Computed values

At the r2SCAN+U level, BMnO4Sr [#62] shows a rms displacement at 298 K (B, a) of 0.080 Å, a rms displacement at 298 K (B, b) of 0.076 Å, a rms displacement at 298 K (B, c) of 0.070 Å, a rms displacement at 298 K (O, a) of 0.101 Å, a rms displacement at 298 K (O, b) of 0.082 Å and a rms displacement at 298 K (O, c) of 0.077 Å.
At the DFT (r2SCAN) level, wurtzite-stannite Ag2GeS4Zn shows a rms displacement at 298 K (Ge, a) of 0.097 Å, a rms displacement at 298 K (Ge, b) of 0.101 Å, a rms displacement at 298 K (Ge, c) of 0.097 Å, a rms displacement at 298 K (S, a) of 0.119 Å, a rms displacement at 298 K (S, b) of 0.111 Å and a rms displacement at 298 K (S, c) of 0.112 Å.
At the DFT (r2SCAN) level, GaO7SbY2 [#74] shows a rms displacement at 298 K (Y, a) of 0.066 Å, a rms displacement at 298 K (Y, b) of 0.087 Å, a rms displacement at 298 K (Y, c) of 0.082 Å, a rms displacement at 298 K (Ga, a) of 0.060 Å, a rms displacement at 298 K (Ga, b) of 0.060 Å and a rms displacement at 298 K (Ga, c) of 0.059 Å.
At the r2SCAN+rVV10 level, BaGeSe3 [#64] shows a rms displacement at 298 K (Ba, a) of 0.154 Å, a rms displacement at 298 K (Ba, b) of 0.116 Å, a rms displacement at 298 K (Ba, c) of 0.126 Å, a rms displacement at 298 K (Ge, a) of 0.089 Å, a rms displacement at 298 K (Ge, b) of 0.118 Å and a rms displacement at 298 K (Ge, c) of 0.119 Å.
According to r2SCAN+rVV10, La4N2S3 [C2/m] has a rms displacement at 298 K (S, a) of 0.096 Å, a rms displacement at 298 K (S, b) of 0.087 Å and a rms displacement at 298 K (S, c) of 0.093 Å.
According to DFT (r2SCAN), CuGaSSe [#9] has a rms displacement at 298 K (Cu, a) of 0.121 Å, a rms displacement at 298 K (Cu, b) of 0.121 Å, a rms displacement at 298 K (Cu, c) of 0.122 Å, a rms displacement at 298 K (Ga, a) of 0.095 Å, a rms displacement at 298 K (Ga, b) of 0.094 Å and a rms displacement at 298 K (Ga, c) of 0.093 Å.
At the r2SCAN+U level, B6CrO18Sr6Y [#148] shows a rms displacement at 298 K (Sr, c) of 0.082 Å, a rms displacement at 298 K (Sr, perpendicular to c) of 0.084 Å, a rms displacement at 298 K (Y, c) of 0.068 Å, a rms displacement at 298 K (Y, perpendicular to c) of 0.075 Å, a rms displacement at 298 K (Cr, c) of 0.059 Å and a rms displacement at 298 K (Cr, perpendicular to c) of 0.067 Å.
At the DFT (r2SCAN) level, Ca2P2S6 [P21/c] shows a rms displacement at 298 K (Ca, a) of 0.123 Å, a rms displacement at 298 K (Ca, b) of 0.113 Å, a rms displacement at 298 K (Ca, c) of 0.130 Å, a rms displacement at 298 K (P, a) of 0.096 Å, a rms displacement at 298 K (P, b) of 0.093 Å and a rms displacement at 298 K (P, c) of 0.100 Å.
At the DFT (r2SCAN) level, Bi2In4S9 [#165] shows a rms displacement at 298 K (Bi, c) of 0.107 Å, a rms displacement at 298 K (Bi, perpendicular to c) of 0.108 Å, a rms displacement at 298 K (In, c) of 0.112 Å, a rms displacement at 298 K (In, perpendicular to c) of 0.106 Å, a rms displacement at 298 K (S, c) of 0.109 Å and a rms displacement at 298 K (S, perpendicular to c) of 0.103 Å.
According to r2SCAN+rVV10, Ba2OTe [#129] has a rms displacement at 298 K (Ba, c) of 0.111 Å, a rms displacement at 298 K (Ba, perpendicular to c) of 0.114 Å, a rms displacement at 298 K (O, c) of 0.105 Å, a rms displacement at 298 K (O, perpendicular to c) of 0.116 Å, a rms displacement at 298 K (Te, c) of 0.118 Å and a rms displacement at 298 K (Te, perpendicular to c) of 0.117 Å.
According to r2SCAN+rVV10, C6H6N4S2 [#14] has a rms displacement at 298 K (C, a) of 0.143 Å, a rms displacement at 298 K (C, b) of 0.143 Å, a rms displacement at 298 K (C, c) of 0.128 Å, a rms displacement at 298 K (H, a) of 0.240 Å, a rms displacement at 298 K (H, b) of 0.227 Å and a rms displacement at 298 K (H, c) of 0.203 Å.
At the r2SCAN+rVV10 level, BK3S3 [#14] shows a rms displacement at 298 K (K, a) of 0.168 Å, a rms displacement at 298 K (K, b) of 0.152 Å, a rms displacement at 298 K (K, c) of 0.162 Å, a rms displacement at 298 K (B, a) of 0.131 Å, a rms displacement at 298 K (B, b) of 0.120 Å and a rms displacement at 298 K (B, c) of 0.124 Å.
At the DFT (r2SCAN) level, β-K2SO4-type cesium selenate shows a rms displacement at 298 K (O, a) of 0.176 Å, a rms displacement at 298 K (O, b) of 0.180 Å and a rms displacement at 298 K (O, c) of 0.177 Å.
At the DFT (r2SCAN) level, Si2BP [I-42d] shows a rms displacement at 298 K (Si, c) of 0.064 Å, a rms displacement at 298 K (Si, perpendicular to c) of 0.065 Å, a rms displacement at 298 K (B, c) of 0.067 Å, a rms displacement at 298 K (B, perpendicular to c) of 0.069 Å, a rms displacement at 298 K (P, c) of 0.064 Å and a rms displacement at 298 K (P, perpendicular to c) of 0.063 Å.
At the DFT (r2SCAN) level, euclase (AlBeHO5Si) shows a rms displacement at 298 K (O, a) of 0.069 Å, a rms displacement at 298 K (O, b) of 0.068 Å and a rms displacement at 298 K (O, c) of 0.067 Å.
At the DFT (r2SCAN) level, La4MnOSe6 [#186] shows a rms displacement at 298 K (La, c) of 0.097 Å, a rms displacement at 298 K (La, perpendicular to c) of 0.119 Å, a rms displacement at 298 K (Mn, c) of 0.124 Å, a rms displacement at 298 K (Mn, perpendicular to c) of 0.122 Å, a rms displacement at 298 K (O, c) of 0.094 Å and a rms displacement at 298 K (O, perpendicular to c) of 0.092 Å.